DFT results

am-InGaZnO₄, Zn atom (bonded to 5 O; 3.53 Å from the defect) at an O vacancy holding one H (charge -1; as H on metal; the missing O was bonded to 3 In and 1 Ga; nearest metals Ga at 1.5 Å, Zn at 1.9 Å, Ga at 2.2 Å, Zn at 3.2 Å and Ga at 3.3 Å) / DFT (r2SCAN) (remark: such values missed their lab check; a learned potential made the glass; metals trap two of the electrons, and in HSE06 such forms are almost never as stable as charge +1) / ⁶⁷Zn quadrupolar coupling constant C_Q: 28.4 MHz / ηQ: 0.75